First-principles data

## K2Ca6Si4O15 (P2/c), O_i center
HSE06 results
remark: further charges may be stable
ε(2+/0) − E_v: 0.83 eV
E_c − ε(2+/0): 5.83 eV
ε(0/2−) − E_v: 2.80 eV
E_c − ε(0/2−): 3.85 eV

## Lu2WO6 (P2_12_12_1), N_O center, Wyckoff site 4a, x = 0.18, y = 0.64, z = 0.82
r2SCAN with HSE06 band edges results
remark: further charges may be stable
ZPL energy for electron capture by the 0 charge state: 2.81 eV
relaxation energy E_rel (electron capture, initial charge 0): 1.54 eV
mean phonon energy ħω for electron capture at q = 0: 51 meV
Huang–Rhys factor (lower bound) for electron capture in the 0 charge state: 30.5
classical barrier height E_b for radiationless electron capture at defect charge 0: 0.26 eV
PL peak position for radiative electron capture by the 0 charge state: 1.26 eV

## PdSO4 (C2/c), Co_Pd center, growth conditions giving the lowest defect formation energy
r2SCAN with HSE06 band edges results
remark: further charges may be stable
defect formation enthalpy with the Fermi energy at midgap: 0.53 eV

## Hf5Al3N(0001) slab (P6_3/mcm), terminated by half a plane of Hf2N over Hf3Al3
r2SCAN results
average surface stress (f_xx + f_yy)/2 (positive in tension): 0.8 N/m